## tetragonal Al2GaPAs2 (I-4m2, tetragonal)
GFN1-xTB (tight binding) results
shear modulus (Hill average): 32.52 GPa
Young's modulus (Hill average): 83.57 GPa
elastic constant C11: 116.0 GPa
elastic constant C12: 29.67 GPa
elastic constant C13: 50.14 GPa
elastic constant C33: 91.24 GPa

## monoclinic ordered CaW0.5Mo0.5O4 (C2, monoclinic)
PET-MAD-S 1.6+D3(BJ) (machine-learned potential) results
shear modulus (Hill average): 33.23 GPa
Young's modulus (Hill average): 87.33 GPa
Poisson's ratio (Hill average): 0.314
longitudinal speed of sound in a polycrystal: 4.940 km/s
transverse speed of sound in a polycrystal: 2.572 km/s
elastic Debye temperature: 360.4 K

## rhombohedral ordered Mg0.75Zn0.25O (R-3m, rhombohedral)
DFT (PBE) results
shear modulus (Hill average): 108.5 GPa
Young's modulus (Hill average): 264.4 GPa
energy relative to the C2/m structure: 3.65 meV/atom

## orthorhombic InY4N5 (Immm, orthorhombic)
PET-OMat-S (machine-learned potential) results
shear modulus (Hill average): 98.85 GPa
Young's modulus (Hill average): 242.8 GPa
Poisson's ratio (Hill average): 0.228
longitudinal speed of sound in a polycrystal: 6.717 km/s
transverse speed of sound in a polycrystal: 3.987 km/s
elastic Debye temperature: 539.9 K

## cubic ordered Sc0.25Ga0.75N (Pm-3m, cubic)
DFT (PBE) results
shear modulus (Hill average): 129.7 GPa
Young's modulus (Hill average): 318.7 GPa
elastic constant C11: 309.3 GPa
elastic constant C12: 138.5 GPa
elastic constant C44: 171.7 GPa
Poisson's ratio (Hill average): 0.228

## orthorhombic NiCoMn2 (Pmmm, orthorhombic)
PET-OMat-S (machine-learned potential) results
remark: not the ground state
shear modulus (Hill average): 117.6 GPa
Young's modulus (Hill average): 288.0 GPa
Poisson's ratio (Hill average): 0.225
longitudinal speed of sound in a polycrystal: 6.101 km/s
transverse speed of sound in a polycrystal: 3.634 km/s
elastic Debye temperature: 545.1 K

## tetragonal PbTiBa2O6 (P4/mmm, tetragonal)
DFT (PBE) results
shear modulus (Hill average): 77.94 GPa
Young's modulus (Hill average): 192.9 GPa
elastic constant C11: 230.6 GPa
elastic constant C12: 72.79 GPa
elastic constant C13: 68.06 GPa
elastic constant C33: 222.6 GPa

## monoclinic CoTi7Si8 (Pm, monoclinic)
MACE-MPA-0 (machine-learned potential) results
shear modulus (Hill average): 77.68 GPa
Young's modulus (Hill average): 198.3 GPa
Poisson's ratio (Hill average): 0.276
longitudinal speed of sound in a polycrystal: 7.479 km/s
transverse speed of sound in a polycrystal: 4.160 km/s
elastic Debye temperature: 568.2 K

## rhombohedral TaHf4C5 (R-3m, rhombohedral)
PET-OMAD-S (machine-learned potential) results
shear modulus (Hill average): 170.3 GPa
Young's modulus (Hill average): 414.8 GPa
elastic constant C11: 462.3 GPa
elastic constant C12: 122.3 GPa
elastic constant C13: 151.8 GPa
elastic constant C33: 427.7 GPa

## orthorhombic ordered Ba0.5Ca0.5TiO3 (Imm2, orthorhombic)
rigid-ion Morse (force field) results
remark: doubtful
shear modulus (Hill average): 95.37 GPa
Young's modulus (Hill average): 240.7 GPa
elastic constant C11: 251.5 GPa
elastic constant C12: 126.8 GPa
elastic constant C44: 126.8 GPa
Poisson's ratio (Hill average): 0.262

## AlN
MEAM (force field) results
shear modulus (Hill average): 70.18 GPa
Young's modulus (Hill average): 191.6 GPa
elastic constant C11: 328.1 GPa
elastic constant C12: 202.7 GPa
elastic constant C13: 176.5 GPa
elastic constant C33: 358.4 GPa
observed: shear modulus = 131 GPa (ceramic, average over several tests, plate impact tests), Young's modulus = 340 GPa, C11 = 410.5 GPa (single crystal, ultrasonic pulse-echo), C12 = 148.4 GPa (wurtzite), C13 = 100 GPa (wurtzite, 300 K), C33 = 395 GPa (hexagonal, single crystal, 298 K)

## cubic YB6 (Pm-3m, cubic)
r2SCAN meta-GGA results
remark: doubtful
shear modulus (Hill average): 88.54 GPa
elastic constant C44: 41.57 GPa
Poisson's ratio (Hill average): 0.288
longitudinal speed of sound in a polycrystal: 8.925 km/s
transverse speed of sound in a polycrystal: 4.870 km/s
elastic Debye temperature: 756.4 K
observed: Debye temperature = 570 K (diffraction, x-ray)

## monoclinic Fe4Cr (C2/m, monoclinic)
MEAM (force field) results
shear modulus (Hill average): 85.50 GPa
Young's modulus (Hill average): 221.3 GPa

## monoclinic BiSbTe3 (Cm, monoclinic)
PET-OMat-S+D3(BJ) (machine-learned potential) results
shear modulus (Hill average): 16.75 GPa
Young's modulus (Hill average): 43.20 GPa
highest zone-centre vibration of the computed cell: 156.2 cm⁻¹
energy relative to the P21/m order: 1.033 meV/atom

## hexagonal Co3Zr3Ge2Si (P-6, hexagonal)
MACE-MPA-0 (machine-learned potential) results
shear modulus (Hill average): 80.41 GPa
Young's modulus (Hill average): 208.0 GPa
elastic constant C11: 242.3 GPa
elastic constant C12: 112.0 GPa
elastic constant C13: 139.2 GPa
elastic constant C33: 250.7 GPa

## trigonal In8NAs4Sb3 (P3m1, trigonal)
PET-OMat-S (machine-learned potential) results
shear modulus (Hill average): 13.08 GPa
Young's modulus (Hill average): 35.64 GPa
elastic constant C11: 56.56 GPa
elastic constant C12: 42.48 GPa
elastic constant C13: 27.13 GPa
elastic constant C33: 84.93 GPa